{"compound": "In-Ga-O in the amorphous phase (In:Ga at. ratio 2:1)", "system": "In atom (bonded to 5 O; 3.89 Å from the defect) at an O vacancy holding one H (charge +1; as H on metal; the missing O was bonded to 1 In and 2 Ga; nearest metals In at 1.6 Å, Ga at 1.9 Å, Ga at 3.2 Å, In at 3.2 Å and Ga at 3.3 Å)", "method": "HSE06 on r2SCAN geometries", "remark": "such values missed their lab check, which had only other elements; a learned potential made the glass; includes a lasting rearrangement of the glass", "C_Q(¹¹⁵In) [MHz]": 143}